gaseous AsO, name: arsenic monoxide; binary-encounter-Bethe (BEB) theory on G0W0 levels//ωB97X-D3(BJ) (remark: this method missed its lab check); total electron ionization (EI) cross-section maximum: 5.34 Å²
entrance-channel complex of the gas-phase Ti(CH3)Cl3 + CH3 → Ti(CH3)Cl2 + CH3Cl abstraction, calculated as a doublet; PBE0-D3(BJ)//ωB97X-D3(BJ) (remark: not checked against measurements); ΔH(298 K) relative to separated reactants: -9.7 kJ mol⁻¹
near-interface C dangling bond with three Si back-bonds at SiO2 on both polar faces of 4H-SiC, in model 2, 0.8 Å into the 4H-SiC from interface 2, the C face, (000-1), of 4H-SiC against SiO2, total charge 0, reaction: C• + H2 → C-H + H; r2SCAN meta-GGA (remark: one path at one site in one model; the same calculation in HSE06 missed its lab check); initial-state energy on the reaction path, measured from the bare neutral dangling bond and isolated H2: 0.92 eV; relative energy of the transition state (zero: separated neutral dangling bond and H2 gas molecule): 0.96 eV; final-state energy relative to the isolated neutral dangling bond and gas-phase H2: 0.75 eV; energy of the separated products relative to the separated reactants: 0.34 eV
bare a-Al2O3 surface, C atom (bonded to 2 H, C and Zn, and to Al of the surface) of intact adsorbed ZnEt2, at a coverage of 0.90/nm²; HSE06 ΔSCF on r²SCAN+rVV10 geometries (remark: its lab check passed, but had no case like this; one small patch, and a learned potential made the glass; at best metastable, as a reacted form is lower; a bond of the surface opens); BE(C 1s) relative to E_vac of the surface prior to adsorption (single-line experimental calibration): 289.80 eV